Simulation summary

Q: What does r2SCAN give for Re2Ti (I4/mmm, tetragonal)?
A: The density is 15.63 g/cm³, the E_hull (compound itself excluded from the hull) is 11 meV per atom, the cohesion energy is 6.98 eV/atom and the density of states at the Fermi level is 0.51 per eV per atom.

Task: estimate the r2SCAN result for Ba3Cl3P (Pm-3m, cubic).
Answer: heat of formation -2.35 eV/atom

Q: What does PBEsol, quasi-harmonic to first order give for B2Co2Lu (I4/mmm, tetragonal)?
A: The mean linear thermal expansivity at 300 K calculated with the PBEsol functional is 5.5 ×10⁻⁶ K⁻¹, the average linear thermal expansion coefficient from 300 to 1000 K calculated with PBEsol is 6.0 ×10⁻⁶ K⁻¹, the PBEsol Grüneisen parameter γ at 300 K is 0.76 and the PBEsol thermal pressure coefficient at 300 K is 2.32 MPa/K.

Measurements on F2Pb (Fm-3m) find a band gap of 5.0 eV (CaF2 type, approximate).
Q: What does HSE06 give for F2Pb (Fm-3m, cubic)?
A: The computed VBM–CBM gap is 5.74 eV.

Q: What does HSE06 give for BrCsI6Rb2 (C2/m, monoclinic)?
A: The computed VBM–CBM gap is 2.43 eV.

Task: estimate the r2SCAN+rVV10 result for HgI4Pb (P1, triclinic).
Answer: net spin moment 0.00 μB/atom

Q: What does r2SCAN, for one domain at 0 K give for Na3O4V (Pmn21, orthorhombic)?
A: The magnitude of d33 along [001] is 22.0 pC/N.

Q: What does r2SCAN give for Al2SiW9 (Immm, orthorhombic)?
A: The heat of formation is 0.15 eV/atom.

Task: estimate the PBEsol result for Cd4LaPd2Pt2 (I4/mmm, tetragonal).
Answer: density 11.42 g/cm³ and density of states at the Fermi level 0.36 per eV per atom

Q: What does PBEsol give for MoNiP8 (P-31c, trigonal)?
A: The heat of formation is -0.40 eV/atom.

Task: estimate the r2SCAN result for F4H3K (R3, rhombohedral).
Answer: total (electronic + ionic) dielectric constant 4.0

Q: What does r2SCAN, for the best-conducting or the mean polarisation give for Ag3O (P-31m)?
A: The ħω at interband Im ε = 1 (best-conducting or mean polarization) is 0.34 eV.